According to RPBE//r²SCAN+rVV10, the reaction OH(surface) + 1/2 Cl2(g) → Cl(surface) + 1/2 O2(g) + 1/2 H2(g) on a-Al2O3 with surface OH (rearranged structure) after OH → Cl exchange at 5.4 sites/nm² (1.11 nm² supercell) (remark: not checked against measurements; a rebuilt layer, which a real surface needn't reach; one patch of a glass that a learned potential made) has an integral reaction energy at this coverage, averaged from zero coverage of 1.41 eV.
According to PBE0-D3(BJ), the gas-phase reaction BH2(OtBu) → BH2(OH) + Me2C=CH2 (remark: not checked against measurements) has a one-step enthalpy of the transition state relative to the reactants at 298 K of 219.3 kJ/mol and a single-step entropy of the transition state relative to the reactants at 298 K and 1 bar of 21 J/(mol K).
According to HSE06 + Boltzmann transport with a constant mean free path, BaCu8P4 (I4/m, no. 87) (at the r2SCAN equilibrium geometry) (remark: the same calculation in r2SCAN missed its lab check; so anisotropic that a polycrystal's value can lie far from the mean) has a normal Hall coefficient at 295 K (low field along a, negative for n-type conduction) of 4.08 ×10⁻¹⁰ m³/C, a low-field ordinary Hall coefficient RH at 295 K for B ∥ c of 4.87 ×10⁻¹⁰ m³/C and an orientationally averaged weak-field ordinary Hall coefficient at 295 K of 4.34 ×10⁻¹⁰ m³/C.
According to PBE0-D3(BJ)/SMD//B3LYP-D4, aqueous Si-N acid hydrolysis of Si(NH2)2F-NH2 (SiN cluster model) with H3O⁺ (3 additional explicit water molecules, 1 M etchant, associative mechanism) (remark: this method missed its lab check; the change with temperature is unreliable; ωB97M-V's Si-N barriers are far below those from measured etch rates) has a log10 k (Eyring, per bond, k in s⁻¹, 80 °C, 1 M etchant) of 6.0 and a log10 k (Eyring, per bond, k in s⁻¹, 160 °C, 1 M etchant) of 7.3.
According to r²SCAN on r²SCAN+rVV10 geometries, a C atom (in CH3; bonded to 3 H, and to Si of the surface) of reacted InMe3 (split into C2H6In (on Ge and O) and CH3 (on Si)) on Si0.5Ge0.5(100), with OH on each dimer's Si and H on its Ge, on alternate sides of the row (coverage 0.82 per nm²) (remark: one random arrangement of the alloy; other products may be lower) has a ground-state q_Bader(C) of -0.73 e, a final-state Bader charge of C, including the core-hole charge of -1.40 e and an adsorbate's uptake of Bader electrons in response to core ionisation (overstates the charge transfer) of 0.25.
According to a collision-limit estimate on r²SCAN-D4//PBE0-D3(BJ), the gas-phase reaction Si(NMe2)3(OAc) → Si(NMe2)3 + OAc (remark: not checked against measurements) has an upper bound on log10(k∞/s⁻¹) at 200 °C of -31.1, an upper bound on log10(k∞/s⁻¹) at 300 °C of -22.1 and an upper bound on log10(k∞/s⁻¹) at 400 °C of -15.7.
At the HSE06 on r²SCAN geometries level, an O atom (bonded to 1 Ga and 2 Zn; to 2 Ga and 1 Zn without the defect; 1.70 Å from the defect) at an O vacancy holding one H (charge +1; as H on metal; the missing O was bonded to 2 Ga and 2 Zn; nearest metals Zn at 1.7 Å, Ga at 1.7 Å, Ga at 2.3 Å, Zn at 2.6 Å and Zn at 3.6 Å) in amorphous InGaZnO4 (remark: such values missed their lab check; a learned potential made the glass) shows a ¹⁷O NMR quadrupolar coupling parameter C_Q of 4.03 MHz.
According to harmonic transition-state theory on optB88-vdW//rev-vdW-DF2, the surface reaction CHCHCHCCCHO_ads → CHCCCHO_ads + C2H2_ads over Mo(110) (remark: the same calculation in rev-vdW-DF2 missed its lab check on barriers) has a log10 of the rate constant of the forward reaction in s⁻¹ at 200 °C of 8.0, a log10 of the rate constant of the forward reaction in s⁻¹ at 300 °C of 8.9, a log10 of the rate constant of the forward reaction in s⁻¹ at 400 °C of 9.6 and a 300 °C reverse rate constant per site at unit coverages, log10(k/s⁻¹) of 0.6.
According to B3LYP-D4/C-PCM, the attack of H3PO4(aq) that breaks the Si–N bond of Si(OH)3-NH2 (a cluster representing silicon nitride) (2 additional explicit water molecules, 1 M etchant, associative mechanism) (remark: this method missed its lab check; ωB97M-V's Si-N barriers are far below those from measured etch rates) has an increase in Gibbs energy at 25 °C across the pair of points setting the barrier in ωB97M-V of 18.5 kJ/mol.
According to LAK on r²SCAN geometries, an In atom (bonded to 5 O at 2.08 to 2.22 Å) in amorphous indium-gallium oxide (3:1 In:Ga) (pristine, quenched model 1) (remark: such values missed their lab check, which had only other elements; a learned potential made the glass) has an indium-115 quadrupolar coupling C_Q of -253 MHz.
At the HSE06 (partly with r²SCAN force constants) + T-matrix and Boltzmann transport level, a Ca_Al center in wurtzite AlN (direction-averaged, q = -1, n_def = 1e20 cm⁻³, carrier-phonon scattering not included) (remark: the same calculation in r2SCAN missed its lab check on dopants that give free carriers) shows a lattice thermal conductivity κL at room temperature in the mass-only approximation for defect scattering of 294 W m⁻¹ K⁻¹.
At the HSE06 hybrid DFT level, the Al_Si–H_i pair in 4H-SiC (energetically preferred configuration in each charge state) (remark: the pair may not be bound; not checked against measurements) shows a ΔEf (q = -2, EF = E_VBM) at a hydrostatic volume change ΔV/V0 = -1.5% of 146 meV, a ΔEf (q = -2, EF = E_VBM) at a hydrostatic volume change ΔV/V0 = +1.5% of -145 meV, a strain-induced shift in formation energy under -2% in-plane biaxial strain on (001), q = -2, EF = E_VBM of 135 meV, a strain-induced shift in formation energy under +2% in-plane biaxial strain on (001), q = -2, EF = E_VBM of -510 meV, a formation energy at -1% strain under [100] uniaxial stress relative to the unstrained crystal, charge state -2, energetically most favourable orientation, Fermi level at the valence band maximum of -81 meV and a formation energy at +1% strain under [100] uniaxial stress relative to the unstrained crystal, charge state -2, energetically most favourable orientation, Fermi level at the valence band maximum of -143 meV.